Crystal	Functional	Energy from the start [eV]
Si: silicon with 1 B and 1 F added, and 3 Si removed, in charge state −1, structure 4da3d6	PBEsol	-0.03